Relaxed structures from a DFT study of the Ga vacancy at the Ga core of the 30° Shockley partial in GaSb (F-43m)

They can include metastable forms and reference structures, such as a clean host or a free molecule. Learned potentials proposed many of the starting structures, and made any amorphous part.

The defect in the dipole's cell (Ga287Sb288, net moment 1 μB), relaxed in r2SCAN:
575
Lattice="23.1983 -21.2788 1.0439 21.9976 21.2788 -0.9209 0 0 17.3492" pbc="T T T"
Sb 13.514 10.185 -0.384
Ga 31.081 11.047 -0.319
Ga 16.034 11.077 -0.261
Sb 16.052 13.749 -0.25
Sb 18.606 6.64 -0.194
Sb 26.136 6.617 -0.154
Ga 21.118 7.513 -0.157
Ga 28.631 7.499 -0.209
Sb 21.085 10.17 -0.18
Sb 28.593 10.151 -0.223
Ga 23.593 11.045 -0.172
Ga 18.579 14.612 -0.163
Ga 26.091 14.585 -0.17
Sb 23.713 3.082 -0.062
Ga 18.676 3.985 -0.117
Ga 26.209 3.962 -0.084
Sb 23.59 13.703 -0.143
Sb 26.116 17.241 -0.096
Sb 18.64 17.271 -0.091
Ga 21.164 18.161 -0.05
Sb 21.351 -0.449 0.083
Ga 16.466 0.45 0.067
Ga 23.847 0.429 0.068
Ga 21.499 -3.103 0.202
Sb 14.022 -0.483 0.153
Ga 14.037 -3.147 0.305
Ga 29.05 -3.111 0.286
Sb 31.687 -7.506 0.446
Sb 34.208 -3.875 0.445
Ga 11.609 -6.833 0.497
Ga 34.2 -6.555 0.55
Sb 11.627 -4.218 0.506
Sb 9.08 -7.596 0.634
Ga 6.605 -3.136 0.765
Ga 36.748 -3.015 0.899
Sb 6.648 -0.457 0.923
Ga 4.212 0.479 1.028
Sb 44.542 -0.448 1.138
Ga 42.047 0.452 1.17
Sb 36.898 -0.361 1.325
Sb 4.566 3.119 1.294
Ga 7.122 3.987 1.371
Sb 7.179 6.648 1.478
Ga 37.303 4.044 1.592
Sb 37.35 6.686 1.647
Ga 9.715 7.499 1.695
Sb 12.362 3.044 1.833
Sb 34.813 3.22 1.814
Ga 32.363 7.551 1.796
Sb 32.344 10.193 1.826
Ga 12.253 11.099 1.759
Sb 14.812 6.637 1.867
Sb 17.306 10.187 1.922
Sb 10.365 -0.677 2.002
Ga 14.869 3.977 1.955
Ga 29.96 3.969 2.016
Sb 22.377 6.625 2.023
Sb 29.889 6.627 1.951
Ga 17.328 7.525 1.955
Ga 24.881 7.5 2.015
Sb 24.842 10.155 1.995
Ga 27.342 11.033 1.954
Ga 19.824 11.059 1.983
Sb 19.833 13.719 2.008
Sb 27.329 13.685 1.981
Ga 22.346 14.599 2.034
Sb 19.947 3.094 2.079
Sb 27.47 3.083 2.091
Ga 22.451 3.97 2.094
Sb 22.394 17.257 2.11
Ga 24.902 18.151 2.097
Sb 25.118 -0.458 2.249
Sb 32.477 -0.44 2.185
Ga 27.602 0.43 2.226
Ga 22.755 -17.269 2.33
Sb 17.619 -0.448 2.297
Ga 12.735 0.435 2.265
Ga 20.11 0.444 2.256
Sb 20.25 -18.167 2.355
Sb 22.829 -14.613 2.42
Ga 25.34 -13.728 2.436
Ga 22.826 -6.643 2.446
Sb 22.766 -3.989 2.383
Ga 17.757 -3.102 2.401
Ga 25.268 -3.111 2.393
Ga 17.841 -13.71 2.483
Sb 17.851 -11.06 2.517
Sb 25.365 -11.07 2.473
Ga 20.348 -10.177 2.471
Ga 27.88 -10.19 2.523
Sb 20.325 -7.524 2.459
Sb 27.872 -7.532 2.502
Ga 15.314 -6.662 2.535
Sb 15.274 -4.007 2.483
Sb 30.351 -3.984 2.495
Ga 30.387 -6.641 2.587
Ga 10.335 -3.267 2.612
Ga 32.861 -3.05 2.553
Ga 34.784 0.7 2.64
Sb 32.94 -11.1 2.691
Ga 12.848 -10.223 2.658
Sb 12.834 -7.58 2.691
Sb 35.472 -7.501 2.746
Ga 7.825 -6.723 2.82
Sb 7.839 -4.078 2.88
Ga 38.002 -6.643 2.964
Sb 38.056 -3.981 3.033
Ga 8.104 0.448 2.988
Ga 40.603 -3.121 3.138
Sb 3.038 -0.459 3.193
Ga 0.562 0.457 3.238
Sb 40.872 -0.465 3.353
Ga 38.405 0.407 3.415
Sb 8.431 3.064 3.526
Sb 38.538 3.092 3.704
Ga 36.113 7.559 3.834
Ga 10.998 3.882 3.924
Sb 10.994 6.572 3.897
Ga 33.628 4.167 3.984
Sb 33.593 6.775 3.981
Ga 13.514 7.5 4.009
Sb 13.515 10.179 3.955
Ga 31.093 11.05 4.019
Sb 18.598 6.637 4.144
Ga 28.639 7.511 4.124
Sb 28.599 10.163 4.114
Ga 16.037 11.061 4.082
Sb 16.059 13.726 4.1
Sb 16.154 3.092 4.169
Sb 31.213 3.086 4.181
Ga 18.669 3.979 4.225
Sb 26.144 6.622 4.185
Ga 21.112 7.512 4.182
Sb 21.083 10.171 4.157
Ga 23.593 11.049 4.166
Sb 23.597 13.709 4.193
Ga 18.582 14.597 4.184
Ga 26.103 14.593 4.167
Sb 26.149 17.253 4.238
Sb 23.721 3.087 4.277
Ga 26.215 3.967 4.253
Sb 18.639 17.255 4.264
Ga 21.158 18.151 4.296
Sb 28.815 -0.458 4.439
Sb 21.397 -0.448 4.421
Ga 16.301 0.447 4.436
Ga 23.884 0.436 4.413
Ga 31.288 0.406 4.383
Sb 23.996 -18.161 4.49
Ga 19.018 -17.267 4.545
Ga 26.518 -17.263 4.514
Ga 21.511 -3.101 4.543
Sb 13.796 -0.475 4.547
Sb 19.083 -14.611 4.631
Sb 26.594 -14.606 4.608
Ga 21.582 -13.722 4.598
Sb 21.598 -11.065 4.636
Ga 24.105 -10.183 4.638
Sb 24.087 -7.527 4.624
Ga 19.076 -6.642 4.629
Sb 19.019 -3.989 4.569
Sb 26.544 -3.997 4.584
Ga 14.01 -3.125 4.646
Ga 29.052 -3.105 4.627
Ga 29.118 -13.727 4.68
Sb 29.155 -11.063 4.706
Ga 16.605 -10.18 4.697
Sb 16.583 -7.531 4.69
Ga 26.598 -6.651 4.655
Sb 14.12 -11.086 4.791
Ga 31.681 -10.18 4.832
Sb 31.696 -7.504 4.778
Ga 11.546 -6.653 4.845
Sb 34.243 -3.882 4.784
Ga 34.217 -6.567 4.879
Sb 11.522 -3.982 4.859
Sb 9.072 -7.58 4.975
Ga 6.664 -3.151 5.098
Ga 36.817 -3.085 5.212
Sb 6.903 -0.482 5.204
Ga 34.895 0.7 5.16
Ga 4.399 0.45 5.323
Sb 44.526 -0.46 5.515
Sb 37.195 -0.461 5.611
Ga 42.06 0.456 5.567
Sb 4.59 3.107 5.622
Ga 7.134 3.978 5.689
Sb 7.189 6.643 5.803
Ga 37.353 4.068 5.89
Sb 37.369 6.703 5.979
Ga 9.721 7.498 6.025
Sb 34.888 3.199 6.07
Ga 12.253 11.098 6.096
Sb 12.322 3.025 6.191
Sb 14.798 6.621 6.211
Ga 32.354 7.576 6.18
Sb 32.341 10.211 6.186
Ga 14.848 3.954 6.301
Ga 29.953 3.976 6.33
Sb 29.886 6.633 6.292
Ga 17.319 7.513 6.298
Sb 17.303 10.176 6.267
Sb 24.841 10.155 6.333
Ga 27.341 11.029 6.294
Ga 19.822 11.051 6.323
Sb 27.323 13.68 6.326
Sb 19.953 3.097 6.415
Sb 27.47 3.084 6.435
Ga 22.455 3.973 6.432
Sb 22.379 6.627 6.359
Ga 24.883 7.501 6.352
Sb 19.837 13.71 6.352
Ga 22.349 14.596 6.371
Sb 22.402 17.254 6.448
Ga 24.911 18.155 6.427
Sb 32.775 -0.372 6.483
Sb 17.649 -0.451 6.572
Sb 25.121 -0.455 6.616
Ga 20.131 0.447 6.562
Ga 27.608 0.432 6.606
Sb 20.255 -18.16 6.695
Ga 22.76 -17.261 6.672
Sb 22.773 -3.985 6.726
Ga 17.758 -3.104 6.726
Ga 25.277 -3.107 6.736
Sb 22.83 -14.605 6.759
Ga 17.861 -13.7 6.815
Ga 25.34 -13.715 6.776
Sb 25.37 -11.058 6.81
Ga 20.355 -10.171 6.811
Sb 20.329 -7.519 6.802
Sb 27.888 -7.516 6.838
Ga 22.83 -6.639 6.788
Sb 15.277 -4.009 6.803
Sb 30.38 -3.959 6.826
Ga 12.569 0.42 6.765
Sb 17.858 -11.051 6.856
Ga 27.887 -10.177 6.863
Ga 15.32 -6.663 6.86
Ga 30.408 -6.624 6.919
Ga 32.894 -3.015 6.87
Sb 32.941 -11.101 7.026
Ga 12.851 -10.224 6.958
Sb 12.839 -7.584 6.956
Sb 35.47 -7.503 7.088
Ga 10.304 -3.262 7.137
Ga 7.82 -6.736 7.173
Ga 38.005 -6.663 7.312
Sb 7.816 -4.094 7.256
Sb 38.059 -4.004 7.389
Ga 40.599 -3.123 7.49
Sb 3.094 -0.453 7.471
Ga 0.616 0.458 7.548
Ga 7.932 0.475 7.492
Sb 10.287 -0.67 7.747
Sb 40.837 -0.46 7.734
Ga 38.383 0.491 7.792
Sb 8.391 3.087 7.882
Sb 38.538 3.143 8.043
Sb 10.983 6.581 8.238
Ga 36.122 7.571 8.171
Ga 10.975 3.895 8.274
Ga 33.647 4.036 8.274
Sb 33.634 6.684 8.306
Ga 13.507 7.505 8.349
Sb 13.512 10.184 8.294
Ga 31.083 11.044 8.375
Ga 16.037 11.062 8.426
Sb 16.171 3.09 8.505
Sb 31.198 3.115 8.519
Sb 18.604 6.643 8.483
Sb 26.137 6.618 8.526
Ga 21.116 7.515 8.519
Ga 28.633 7.498 8.47
Sb 28.594 10.15 8.454
Sb 21.083 10.171 8.498
Ga 23.592 11.047 8.505
Sb 16.059 13.728 8.452
Sb 23.588 13.704 8.535
Ga 18.584 14.6 8.523
Ga 26.09 14.585 8.507
Sb 23.718 3.084 8.617
Ga 18.674 3.988 8.56
Ga 26.214 3.964 8.596
Sb 26.115 17.242 8.582
Sb 18.646 17.259 8.609
Ga 21.17 18.155 8.636
Ga 16.461 0.451 8.742
Ga 31.465 0.473 8.662
Sb 24.007 -18.16 8.824
Ga 26.529 -17.265 8.842
Sb 14.017 -0.483 8.828
Sb 21.361 -0.445 8.77
Sb 28.96 -0.447 8.755
Ga 23.86 0.432 8.768
Ga 19.039 -17.26 8.891
Sb 26.599 -14.607 8.937
Ga 21.588 -13.717 8.939
Sb 19.007 -3.983 8.907
Sb 26.568 -3.981 8.921
Ga 21.503 -3.098 8.88
Sb 19.088 -14.604 8.972
Ga 29.125 -13.736 9.01
Sb 21.607 -11.06 8.974
Sb 29.157 -11.068 9.041
Ga 16.597 -10.18 9.034
Ga 24.113 -10.175 8.977
Sb 16.569 -7.528 9.029
Sb 24.101 -7.518 8.961
Ga 19.065 -6.638 8.968
Ga 26.613 -6.638 8.992
Ga 14.035 -3.146 8.981
Ga 29.086 -3.1 8.969
Sb 14.1 -11.06 9.128
Sb 31.691 -7.505 9.118
Sb 34.219 -3.885 9.123
Ga 31.68 -10.183 9.168
Ga 11.608 -6.831 9.174
Ga 34.21 -6.572 9.221
Sb 11.625 -4.217 9.181
Sb 9.081 -7.598 9.318
Ga 6.605 -3.136 9.442
Ga 36.781 -3.114 9.552
Sb 6.644 -0.457 9.603
Ga 4.207 0.479 9.711
Sb 44.58 -0.457 9.845
Sb 37.141 -0.469 9.933
Ga 42.102 0.452 9.91
Sb 4.564 3.119 9.972
Ga 7.12 3.987 10.046
Sb 7.178 6.649 10.153
Ga 37.384 4.064 10.267
Sb 37.371 6.703 10.319
Ga 9.714 7.5 10.37
Ga 12.249 11.103 10.436
Ga 34.894 0.696 10.492
Sb 12.36 3.044 10.508
Sb 34.873 3.293 10.498
Sb 14.81 6.638 10.543
Ga 32.384 7.521 10.509
Sb 32.352 10.172 10.516
Ga 14.866 3.978 10.63
Sb 29.897 6.627 10.631
Ga 17.327 7.523 10.636
Sb 17.306 10.184 10.609
Ga 27.342 11.032 10.63
Sb 10.363 -0.677 10.676
Ga 29.962 3.973 10.711
Sb 22.376 6.626 10.698
Ga 24.879 7.502 10.692
Sb 24.842 10.156 10.67
Ga 19.823 11.058 10.663
Sb 19.833 13.717 10.695
Sb 27.33 13.684 10.656
Ga 22.345 14.597 10.714
Sb 19.946 3.094 10.752
Sb 27.48 3.079 10.77
Ga 22.45 3.972 10.769
Sb 22.395 17.255 10.798
Ga 24.903 18.15 10.778
Sb 25.183 -0.448 10.929
Ga 12.732 0.436 10.94
Ga 20.102 0.444 10.93
Ga 27.697 0.428 10.929
Sb 20.262 -18.162 11.041
Ga 22.767 -17.264 11.01
Sb 17.613 -0.448 10.97
Sb 32.607 -0.434 10.976
Sb 22.834 -14.608 11.098
Ga 25.345 -13.722 11.112
Sb 25.371 -11.063 11.148
Ga 20.357 -10.17 11.145
Sb 20.334 -7.517 11.132
Ga 22.836 -6.634 11.12
Sb 22.779 -3.98 11.055
Ga 17.755 -3.103 11.075
Ga 25.285 -3.102 11.068
Ga 17.863 -13.7 11.158
Sb 17.859 -11.052 11.19
Ga 27.887 -10.181 11.199
Sb 27.884 -7.52 11.177
Ga 15.314 -6.664 11.21
Sb 15.273 -4.009 11.158
Sb 30.377 -3.969 11.18
Ga 12.85 -10.226 11.333
Ga 30.402 -6.632 11.263
Ga 10.334 -3.266 11.287
Ga 32.912 -3.086 11.269
Sb 32.937 -11.098 11.367
Sb 12.834 -7.583 11.366
Sb 35.462 -7.494 11.435
Ga 7.825 -6.721 11.5
Sb 7.839 -4.077 11.556
Ga 37.991 -6.64 11.655
Ga 8.105 0.45 11.663
Sb 38.028 -3.974 11.752
Ga 40.578 -3.119 11.82
Sb 3.041 -0.46 11.885
Ga 0.567 0.456 11.947
Sb 40.82 -0.459 12.046
Ga 38.342 0.434 12.239
Sb 8.431 3.066 12.201
Sb 38.538 3.121 12.418
Ga 36.119 7.545 12.517
Ga 10.998 3.883 12.6
Sb 10.994 6.575 12.572
Sb 13.512 10.185 12.631
Sb 33.629 6.679 12.673
Ga 13.513 7.504 12.685
Ga 31.097 11.043 12.698
Sb 16.153 3.092 12.842
Ga 33.667 4.036 12.789
Sb 18.598 6.634 12.821
Ga 28.64 7.508 12.805
Sb 21.085 10.169 12.834
Sb 28.6 10.16 12.788
Ga 23.593 11.048 12.842
Ga 16.032 11.073 12.764
Sb 16.047 13.744 12.791
Ga 26.105 14.592 12.842
Sb 23.722 3.086 12.947
Sb 31.209 3.089 12.877
Ga 18.668 3.977 12.899
Ga 26.217 3.965 12.93
Sb 26.145 6.62 12.857
Ga 21.111 7.511 12.857
Sb 23.6 13.707 12.87
Ga 18.572 14.61 12.862
Sb 18.619 17.269 12.949
Sb 26.153 17.252 12.915
Ga 21.143 18.155 12.975
Sb 21.4 -0.449 13.083
Sb 28.958 -0.442 13.136
Ga 16.296 0.446 13.109
Ga 23.889 0.434 13.068
Sb 23.996 -18.161 13.173
Ga 19.023 -17.261 13.229
Ga 26.518 -17.263 13.192
Sb 19.019 -3.992 13.24
Ga 21.512 -3.103 13.212
Sb 13.793 -0.477 13.22
Sb 19.087 -14.605 13.313
Sb 26.593 -14.606 13.285
Ga 21.585 -13.718 13.276
Sb 21.602 -11.06 13.311
Ga 24.109 -10.177 13.313
Sb 24.095 -7.52 13.298
Ga 19.075 -6.646 13.302
Ga 26.607 -6.641 13.331
Sb 26.56 -3.984 13.256
Ga 14.01 -3.127 13.321
Ga 29.074 -3.096 13.32
Ga 31.475 0.449 13.262
Ga 29.116 -13.727 13.355
Sb 29.152 -11.063 13.382
Ga 16.604 -10.188 13.372
Sb 16.582 -7.537 13.363
Sb 14.118 -11.097 13.464
Ga 31.676 -10.18 13.508
Sb 31.688 -7.504 13.461
Ga 11.547 -6.657 13.52
Sb 11.523 -3.985 13.533
Sb 34.225 -3.873 13.52
Ga 34.199 -6.554 13.569
Sb 9.073 -7.585 13.65
Ga 6.666 -3.149 13.773
Ga 36.761 -2.917 13.877
Sb 6.911 -0.481 13.88
Ga 4.41 0.45 14.002
Sb 44.479 -0.455 14.204
Sb 36.696 -0.228 14.179
Ga 41.991 0.451 14.276
Sb 4.593 3.109 14.298
Ga 7.136 3.979 14.365
Sb 7.19 6.644 14.478
Ga 37.238 4.05 14.594
Sb 37.352 6.69 14.668
Ga 9.722 7.501 14.7
Sb 34.894 2.885 14.791
Ga 12.252 11.106 14.773
Sb 12.323 3.026 14.865
Sb 14.798 6.622 14.885
Ga 32.373 7.538 14.854
Sb 17.304 10.177 14.94
Sb 32.347 10.183 14.853
Ga 14.849 3.954 14.975
Ga 29.953 3.975 15.041
Sb 22.379 6.625 15.032
Sb 29.888 6.629 14.967
Ga 17.319 7.513 14.972
Ga 24.882 7.499 15.024
Sb 24.842 10.153 15.006
Ga 27.341 11.028 14.967
Ga 19.822 11.053 14.996
Sb 19.836 13.714 15.022
Sb 27.325 13.678 14.999
Ga 22.349 14.597 15.044
Sb 19.952 3.093 15.086
Sb 27.467 3.079 15.105
Ga 22.454 3.97 15.102
Sb 22.401 17.256 15.118
Ga 24.91 18.155 15.099
Sb 17.648 -0.454 15.241
Ga 20.13 0.443 15.225
Ga 27.605 0.423 15.246
Sb 25.117 -0.459 15.264
Sb 33.009 -0.255 15.344
Sb 20.241 -18.164 15.383
Ga 22.749 -17.265 15.352
Sb 22.824 -14.609 15.437
Sb 22.769 -3.989 15.396
Ga 17.757 -3.108 15.398
Ga 25.273 -3.111 15.404
Ga 12.572 0.42 15.441
Ga 17.845 -13.714 15.497
Ga 25.334 -13.719 15.452
Sb 17.85 -11.061 15.533
Sb 25.366 -11.062 15.486
Ga 20.349 -10.178 15.486
Ga 27.882 -10.18 15.539
Sb 20.325 -7.524 15.476
Sb 27.881 -7.521 15.516
Ga 15.319 -6.669 15.534
Ga 22.827 -6.643 15.461
Sb 15.276 -4.014 15.477
Sb 30.378 -3.962 15.513
Ga 12.85 -10.234 15.633
Sb 12.838 -7.591 15.63
Ga 30.398 -6.622 15.602
Ga 32.851 -2.91 15.584
Sb 32.941 -11.097 15.702
Sb 35.46 -7.493 15.767
Ga 7.82 -6.733 15.842
Ga 10.306 -3.263 15.811
Sb 7.817 -4.092 15.929
Ga 37.975 -6.592 15.978
Sb 38.005 -3.913 16.054
Sb 3.091 -0.452 16.14
Ga 40.554 -3.089 16.16
Ga 0.61 0.456 16.213
Ga 7.94 0.477 16.167
Sb 10.292 -0.67 16.423
Sb 40.637 -0.42 16.393
Ga 38.09 0.493 16.398
Sb 8.395 3.089 16.557
Sb 38.489 3.137 16.725
Ga 10.978 3.896 16.948
Ga 33.673 3.962 16.902
Sb 10.985 6.583 16.913
Ga 36.096 7.559 16.852
Sb 33.625 6.633 16.983
Ga 13.509 7.506 17.022
Sb 16.173 3.088 17.178
Sb 31.196 3.077 17.197
Ga 31.337 0.399 17.254
Sb 28.855 -0.464 17.428
Sb 24.006 -18.162 17.498
Ga 26.528 -17.265 17.516
Ga 18.994 -17.271 17.568
Sb 26.598 -14.609 17.612
Ga 21.574 -13.726 17.615
Sb 21.598 -11.069 17.649
Sb 24.088 -7.53 17.636
Ga 19.061 -6.643 17.642
Sb 19.004 -3.987 17.58
Sb 26.542 -3.998 17.596
Sb 19.074 -14.614 17.651
Ga 29.124 -13.737 17.685
Sb 29.155 -11.071 17.716
Ga 16.59 -10.188 17.71
Ga 24.103 -10.185 17.652
Sb 16.565 -7.534 17.704
Ga 26.597 -6.652 17.667
Sb 14.093 -11.068 17.806
Ga 31.677 -10.182 17.844
